According to r2SCAN, Mg on B's site next to a vacancy of N in BN in F-43m (charge -2, atom: B with 1 N at 1.55 Å, 2 B at 1.86 to 1.87 Å and 1 Mg at 2.03 Å, 1.0 Å from the defect) (remark: the ground state's spin is unsure) has a QTAIM atomic charge of B in the ground state of 0.68 e and a shift in the QTAIM atomic charge of B from its value in the defect-free crystal of -1.51 e. According to optB86b-vdW on r2SCAN geometries, a Li_i center in NbN in P-6m2 (remark: not checked against measurements) has a heat of solution of Li from bulk lithium of 2.61 eV. According to HSE06-D3(BJ)//r2SCAN+rVV10, the reaction OH* + H* → O* + H2(g) (elimination from an adsorbed fragment; the group's H leaves with the other site's H) at two neighbouring top atoms (In-OH and In-H) on otherwise H-covered InN(0001) (H on three top atoms in four, 1.30 nm² cell) (remark: not checked against measurements; the surface rearranged as it relaxed) has a forward activation energy of 1.47 eV and a ΔE‡_rev (adsorbed products) of 0.37 eV. At the PBEsol on HSE06 geometries level, a Re_Al center in wurtzite AlN in P63mc (charge -1, spin 5/2, about C3v symmetry, nucleus: N with 3 Al at 1.84 to 1.85 Å and 1 Re at 2.15 Å, 2.15 Å from the atom with the most spin, mean of 3 alike) shows an a_iso(¹⁴N) of 1.91 MHz, a nitrogen-14 anisotropic hyperfine parameter (A∥ − a)/2 of -0.16 MHz, an e²Qq/h (¹⁴N) of 0.73 MHz and a N↑ − N↓ in the atom's Voronoi cell of 0.232 electrons. At the TASK on r2SCAN geometries level, InAlP2 (P-4m2) with 6.25% of the P sites occupied by Te (1.4×10²¹ cm⁻³) (long-range-ordered alloy, regularly spaced neutral dopants, constrained to the pristine r2SCAN cell, no SO coupling) (remark: the same calculation in HSE06 missed its lab check) shows an electron optical mass parallel to c for the rigid-band host at equal carrier concentration of 0.381 m_0 and a Drude effective mass transverse to the c axis of the dopant-free host with the same number of electrons in rigid bands of 0.504 m_0. At the HSE06 level, F on O's site next to N on O's site in ZrSiO4 in I41/amd (charge +1, spin 1/2, about Cs symmetry, nucleus: O with 1 Si at 1.63 Å and 2 Zr at 2.12 to 2.30 Å, 2.78 Å from the atom with the most spin, mean of 2 alike) shows a site-projected net spin of p character (PAW sphere) of 0.021 electrons. At the r2SCAN with half a core hole level, an O atom (neighbours Zn at 1.92 Å (which has 4 O), Zn at 1.96 Å (4 O), Zn at 2.01 Å (4 O), Ga at 2.08 Å (5 O)) in low-density amorphous InGaZnO4 (5.53 g/cm³) (non-defective cell, melt-quench realization 6, spectrum broadened by 1 eV, photon energies calibrated using the experimental ZnO peak) (remark: such values missed their lab check; a learned potential made the glass) shows an E_onset (O K-edge, σ = 0.25 Mb) of 532.22 eV, an O K-edge XAS intensity-weighted average energy (IWAE, 528–548 eV) of 539.21 eV, an oxygen K-edge absorption peak energy (1st of 3 peaks) of 535.0 eV, a hν at the 2nd of 3 O K-edge absorption maxima of 538.9 eV and an energy of the 3rd of 3 peaks in the O K-edge XAS spectrum of 542.9 eV. According to r2SCAN+rVV10, the short-circuited W(110)/Pca2_1-Hf0.5Zr0.5O2(001)/W(110) heterostructure (N = 8 cation planes, ordered solid solution, bcc W coherently strained to the film, abrupt single-domain slab, P measured from cubic Fm-3m fluorite, one monolayer of Mo in place of the top electrode's first plane, polarized away from the top interface) (remark: not checked against measurements) has a ΔΦBn at the top interface vs. the unmodified interface of 0.07 eV.